First-principles data

polar orthorhombic HfO<sub>2</sub> (Pca2<sub>1</sub>, #29), aluminum substitutional on hafnium, overall spin moment 1 μB when the defect charge is 0, 0 μB when it is -1; DD-r2SCAN (remark: the same atoms are lower as another defect; such values missed their lab check); vertical emission energy for radiative capture of an electron by the defect in charge state 0: 3.82 eV; vertical defect-to-conduction-band transition energy, initial charge -1: 6.74 eV; vertical emission energy for radiative hole capture at charge state -1: 0.14 eV; vertical photoionization energy for hole emission from charge state 0: 3.05 eV
alpha-quartz SiO2 (P3221), Zr on Si's site next to Zr on Si's site, net spin 1 μB at charge +1 and 0 μB at charge 0; HSE (remark: it has rearranged away from the named sites; the pair isn't bound at some charges; such energies were too low in their lab check); vertical emission energy for radiative capture of an electron by the defect in charge state +1: 4.95 eV; vertical photoionization energy for hole emission from charge state +1: 2.87 eV
3C-SiC (F-43m), Rh on Si's site, net spin 0 μB at charge +1 and 1 μB at charge 0; HISS (remark: such values missed their lab check); vertical emission energy for radiative capture of an electron by the defect in charge state +1: 0.51 eV; vertical defect-to-conduction-band transition energy, initial charge 0: 1.20 eV; vertical emission energy for radiative hole capture at charge state 0: 1.56 eV; vertical photoionization energy for hole emission from charge state +1: 2.24 eV
wurtzite ZnO, nickel substitutional on zinc, overall spin moment 3 μB when the defect charge is +1, 2 μB when it is 0; DD-r2SCAN (remark: such values missed their lab check); vertical emission energy for radiative capture of an electron by the defect in charge state +1: 1.05 eV; vertical defect-to-conduction-band transition energy, initial charge 0: 3.03 eV; vertical emission energy for radiative hole capture at charge state 0: 0.32 eV; vertical photoionization energy for hole emission from charge state +1: 2.30 eV